Calculated properties

Formula  Space group  System  Functional  Result  measured
tungsten disulfide (WS₂)  -  2D form, bilayer, 180° twist, S on top of W  PBE+D3(BJ)  length of lattice vector a 3.157 Å; mean nearest-neighbour distance 2.409 Å; distance between the outermost atomic planes 9.238 Å; centre-to-centre interlayer spacing 6.086 Å  -
ordered In₀.₅Ga₀.₅S  -  2D form, parallel bilayer, S-on-In stacking  PBE+D3(BJ)  length of lattice vector a 3.729 Å; mean nearest-neighbour distance 2.446 Å; distance between the outermost atomic planes 12.84 Å; centre-to-centre interlayer spacing 7.896 Å  -
zinc-blende aluminum antimonide  -  -  DFT-PBEsol  length of lattice vector a 6.168 Å; ρ_calc 4.210 g/cc; mean nearest-neighbour distance 2.671 Å; mean Sb–neighbor distance (4 nearest neighbors) 2.671 Å  a = 6.138 Å (zincblende, 300 K), density 4.26 g/cm³ (cubic, 298 K)
ordered LiTa₀.₅Nb₀.₅O₃  R3  -  DFT-r2SCAN  length of lattice vector a 5.134 Å; lattice parameter c 13.85 Å; ρ_calc 6.048 g/cc; mean nearest-neighbour distance 1.927 Å; mean Li–neighbor distance (6 nearest neighbors) 2.146 Å  -
tin dioxide (SnO₂)  -  2D form, bilayer, 0° twist, O over deeper-lying O  PBE+D3(BJ)  length of lattice vector a 3.215 Å; mean nearest-neighbour distance 2.116 Å; distance between the outermost atomic planes 6.681 Å; centre-to-centre interlayer spacing 4.650 Å  -
Cd₂AsBr  -  2D form, two monolayers in the same orientation, cadmium above cadmium  PBE+D3(BJ)  length of lattice vector a 4.462 Å; mean nearest-neighbour distance 2.644 Å; distance between the outermost atomic planes 10.71 Å; centre-to-centre interlayer spacing 6.858 Å  -
ordered Sn₀.₅Si₀.₅C  P6₃mc  -  DFT-PBE  length of lattice vector a 3.342 Å; lattice parameter c 11.05 Å; ρ_calc 5.311 g/cc; mean nearest-neighbour distance 1.966 Å; mean Si–neighbor distance (4 nearest neighbors) 1.978 Å  -
PtNiGe₂  Pmc2₁  -  DFT-PBE  length of lattice vector a 3.608 Å; b-axis lattice constant 6.077 Å; lattice parameter c 5.584 Å; ρ_calc 10.83 g/cc; mean nearest-neighbour distance 2.426 Å; mean Pt–neighbor distance (10 nearest neighbors) 2.734 Å  -
cadmium fluoride (CdF₂)  -  2D form  PBE+D3(BJ)  length of lattice vector a 3.523 Å; mean nearest-neighbour distance 2.271 Å; distance between the outermost atomic planes 2.023 Å  -
PtTe  -  2D form, bilayer, 180° twist, Te on top of Pt  rev-vdW-DF2  length of lattice vector a 3.966 Å; mean nearest-neighbour distance 2.636 Å; distance between the outermost atomic planes 11.10 Å; centre-to-centre interlayer spacing 7.044 Å  -
BiSbSe₃  -  2D form, parallel bilayer, Se-on-Sb stacking  PBE+D3(BJ)  length of lattice vector a 4.061 Å; mean nearest-neighbour distance 2.857 Å; distance between the outermost atomic planes 16.75 Å; centre-to-centre interlayer spacing 9.786 Å  -
bismuth sulfide (Bi₂S₃)  -  2D form  PBE+D3(BJ)  length of lattice vector a 3.995 Å; mean nearest-neighbour distance 2.776 Å; distance between the outermost atomic planes 6.645 Å  -